Computed values

compound  space group  case  theory  result
ordered WSe₁.₅S₀.₅  -  ultrathin sheet, biaxial in-plane strain ε = +1%  HSE06  calculated band gap 2.1 eV
HfSi2C3  P3m1  -  r2SCAN  hole mass (harmonic mean over directions) 0.384 m_e
TiSi₃O₈  C2, #5  P = 9 GPa  PBEsol  volume 11 Å³ per atom
γ-P₃N₅  Imm2, #44  ε_biax = -3.6% in the (001) plane, all other strains zero  PET-OMat-S+D3(BJ) (machine-learned potential)  energy relative to the unstrained cell 46.27 meV/atom; mean in-plane stress, positive in tension -24.30 GPa